DFT results

| compound | case | theory | remark | shortest pseudocubic lattice parameter [Å] | middle pseudocubic lattice parameter [Å] | maximum pseudocubic lattice parameter [Å] |
|---|---|---|---|---|---|---|
| antipolar Pbca phase of ZrO₂ with uncompensated oxygen vacancies at 3.12% of the oxygen sites | epitaxially constrained to the polar phase's -2% biaxially strained (111) plane, in its own most stable orientation, Zr₃₂O₆₂ cell | GGA-PBEsol | not checked against measurements | 4.994 | 5.014 | 5.209 |
| antipolar orthorhombic (Pbca) Hf₀.₂₅Zr₀.₇₅O₂ doped with 12.5 cat.% La, charge-compensated by oxygen vacancies on 3.12% of the O sites | σ = 0, single SQS configuration, Zr₂₁Hf₇La₄O₆₂ | r2SCAN meta-GGA | not checked against measurements | 5.103 | 5.184 | 5.312 |
| polar orthorhombic (Pca21) Hf₀.₅Zr₀.₅O₂ | coherent with the (101) plane of the polar phase at -1% biaxial strain, in its own most stable orientation, one SQS supercell (Hf₁₆Zr₁₆O₆₄) | GGA-PBEsol | not checked against measurements | 4.984 | 5.052 | 5.241 |
| polar orthorhombic (Pca21) HfO2 with Y on 12.5% of the cation sites and compensating vacancies on 3.12% of the O sites | clamped to the polar phase's (111) plane at 0% biaxial strain, in its own lowest orientation, one quasi-random Hf28Y4O62 cell | DFT-LDA | not checked against measurements | 5.023 | 5.069 | 5.181 |
| antipolar orthorhombic (Pbca) HfO₂ co-doped with 6.25 cat.% La and 6.25 cat.% Nb | coherent with the (001) plane of the polar phase at +2% biaxial strain, in its own most stable orientation, one SQS supercell (Hf₂₈La₂Nb₂O₆₄) | DFT-LDA | not checked against measurements | 4.905 | 5.118 | 5.307 |
| antipolar orthorhombic (Pbca) Hf0.5Zr0.5O2 with Al on 6.25% of the cation sites and W on 3.12% of the cation sites | stress-free, one quasi-random Zr15Hf14Al2WO64 cell | DFT-LDA | not checked against measurements | 4.940 | 4.997 | 5.164 |
| antipolar Pbca phase of Hf₀.₅Zr₀.₅O₂ with uncompensated oxygen vacancies at 1.56% of the oxygen sites | coherent with the (111) plane of the polar phase at -2% biaxial strain, in its own most stable orientation, one SQS supercell (Hf₁₆Zr₁₆O₆₃) | DFT-LDA | not checked against measurements | 4.940 | 4.970 | 5.154 |
| antipolar orthorhombic (Pbca) HfO₂ co-doped with 6.25 cat.% Y and 6.25 cat.% Nb | coherent with the (001) plane of the polar phase at 0% biaxial strain, in its own most stable orientation, one SQS supercell (Hf₂₈Y₂Nb₂O₆₄) | r2SCAN+rVV10 | not checked against measurements | 5.008 | 5.030 | 5.240 |
| polar orthorhombic (Pca21) HfO₂ with Er on 6.25% of the cation sites and compensating vacancies on 1.56% of the O sites | coherent with the (111) plane of the polar phase at 0% biaxial strain, in its own most stable orientation, one SQS supercell (Hf₃₀Er₂O₆₃) | GGA-PBEsol | not checked against measurements | 5.033 | 5.076 | 5.235 |
| Pr-doped tetragonal (P42/nmc) Hf₀.₅Zr₀.₅O₂ with Pr on 18.8% of cation sites and compensating vacancies on 4.69% of O sites | σ = 0, single SQS configuration, Hf₁₃Zr₁₃Pr₆O₆₁ | r2SCAN+rVV10 | not checked against measurements; the tetragonal cell is distorted, and is tetragonal only on average; nearer to cubic than to tetragonal | 5.169 | 5.178 | 5.200 |
| m-ZrO₂ (space group P21/c) with substitutional Sc at 3.12% of cation sites and H at 1.56% of anion sites | σ = 0, single SQS configuration, Zr₃₁ScO₆₃H | GGA-PBEsol | not checked against measurements | 5.130 | 5.203 | 5.296 |
| monoclinic (P21/c) ZrO2 with Sr on 6.25% of the cation sites and Ta on 12.5% of the cation sites | stress-free, one quasi-random Zr26Ta4Sr2O64 cell | HSE06 hybrid DFT | not checked against measurements | 5.169 | 5.209 | 5.330 |
| antipolar orthorhombic (Pbca) ZrO₂ doped with 3.12 cat.% Zn, charge-compensated by oxygen vacancies on 1.56% of the O sites | coherent with the (111) plane of the polar phase at 0% biaxial strain, in its own most stable orientation, one SQS supercell (Zr₃₁ZnO₆₃) | DFT-LDA | not checked against measurements | 4.998 | 5.041 | 5.212 |
| tetragonal (P42/nmc) ZrO2 with Sc on 12.5% of the cation sites and Mo on 6.25% of the cation sites | stress-free, one quasi-random Zr26Sc4Mo2O64 cell | DFT-LDA | not checked against measurements | 5.018 | 5.049 | 5.083 |
| antipolar orthorhombic (Pbca) HfO₂ co-doped with 3.12 cat.% Ca and 6.25 cat.% Nb | σ = 0, single SQS configuration, Hf₂₉Nb₂CaO₆₄ | r2SCAN meta-GGA | not checked against measurements | 5.005 | 5.066 | 5.230 |
| antipolar orthorhombic (Pbca) Hf₀.₅Zr₀.₅O₂ co-doped with 6.25 cat.% Ga and 6.25 cat.% P | σ = 0, single SQS configuration, Hf₁₄Zr₁₄Ga₂P₂O₆₄ | r2SCAN+rVV10 | not checked against measurements | 5.026 | 5.079 | 5.179 |
| monoclinic (P21/c) Hf0.5Zr0.5O2 with Mg on 6.25% of the cation sites and compensating vacancies on 3.12% of the O sites | clamped to the polar phase's (111) plane at -2% biaxial strain, in its own lowest orientation, one quasi-random Hf15Zr15Mg2O62 cell | GGA-PBEsol | not checked against measurements; the monoclinic phase is strongly distorted | 5.051 | 5.133 | 5.294 |
| antipolar orthorhombic (Pbca) HfO₂ doped with 6.25 cat.% Gd, charge-compensated by oxygen vacancies on 1.56% of the O sites | coherent with the (001) plane of the polar phase at +1% biaxial strain, in its own most stable orientation, one SQS supercell (Hf₃₀Gd₂O₆₃) | r2SCAN+rVV10 | not checked against measurements | 4.994 | 5.087 | 5.303 |
| polar orthorhombic (Pca21) ZrO₂ with Ga on 6.25% of the cation sites and compensating vacancies on 1.56% of the O sites | coherent with the (111) plane of the polar phase at +1% biaxial strain, in its own most stable orientation, one SQS supercell (Zr₃₀Ga₂O₆₃) | r2SCAN meta-GGA | not checked against measurements | 5.074 | 5.099 | 5.308 |